Computed values

With r²SCAN+D3(BJ), we obtain for C10F8 in P21/c (under an applied pressure of 1.5 GPa) a maximum distance from C to its first-shell neighbors of 1.432 Å and a dilatation ΔV/V of -9.211 %.
With HSE, we obtain for Ca2SnO4 (dicalcium stannate) in Pbam (ε_biax = +3% in the (010) plane, all other strains zero) an avg. NN distance r_NN of 2.182 Å, a shortest center-to-vertex distance in the O coordination polyhedron of 2.030 Å and a maximum distance from O to its first-shell neighbors of 2.578 Å.
Calculations on CuZrP2 in P4/nmm (under an applied pressure of 6 GPa) with r²SCAN+D3(BJ)-ATM yield an average volume per atom of 14 Å3/atom.
Calculations on CoNi2Al in P4/mmm with r²SCAN+rVV10 yield a net spin moment of 0.5 μB per atom.
With GGA-PBEsol, we obtain for PtPd2Al in P4/mmm (in the unit cell of PtPd2In) an elastic stiffness constant C13 of 109.9 GPa, an elastic stiffness constant C33 of 176.2 GPa, an elastic stiffness constant C44 of 73.68 GPa, an isotropic Poisson ratio (VRH) of 0.325, a longitudinal wave velocity of the polycrystalline aggregate of 4.113 km/s and a transverse sound velocity v_t of the polycrystalline aggregate of 2.095 km/s.
With HSE, we obtain for Li6TaBiO8 in Fmm2 (-3% strain along [010], no Poisson relaxation) a calculated minimum vertical band gap of 3.996 eV, a strain energy E_s of 5.289 meV atom⁻¹ and a uniaxial stress (tension positive) of -5.982 GPa.
With DFT-LDA, we obtain for LiFeI4 in P2/m a density of electronic states g(E) within roughly 0.2 eV on either side of the Fermi level of 0.945 states/eV per atom, a near-E_F spin polarization of -29.25 % and a maximum atom-resolved spin moment of 3.282 μB.
Calculations on Te2SeSO8 in Cm (+1% uniaxial deformation along [010]) with GGA-PBEsol yield an electron effective mass of 0.49 m₀.
With PET-OMat-S (machine-learned potential), we obtain for TaRhCu2Ni2 in Imm2 an average volume per atom of 13 Å3/atom.
Calculations on MgCePd2P2 in P-3m1 with N12-SX yield a calculated bandgap energy of 0.2 eV.
Calculations on La4Bi3Te in P2/c ((100) in-plane biaxial strain of +0.5%) with r²SCAN yield a lattice parameter a of 8.072 Å, a b of 9.413 Å, a cell length c of 8.151 Å, a ρ_calc of 7.462 g/cm^3, an avg. NN distance r_NN of 3.300 Å and a shortest center-to-vertex distance in the Bi coordination polyhedron of 3.288 Å.
Calculations on NbSn3S5Se3 in Cm (under an applied pressure of 2 GPa) with DFT-LDA yield a calculated bandgap energy of 0.0 eV.
With RPA@r²SCAN, we obtain for TaSn in F-43m an E_f of 1.6 eV/atom.
Calculations on SnGe9Si2 in P-4m2 with PET-OMAD-S (machine-learned potential) yield a softest optical mode frequency at q = 0 (negative if unstable) of 43.68 1/cm.
With HSE, we obtain for Au4CoSn2S7 in C2 (remark: not the ground state) an electron effective mass of 1.41 m₀.
With AM05, we obtain for GaSbO4 in Pnc2 an average volume per atom of 11 Å3/atom.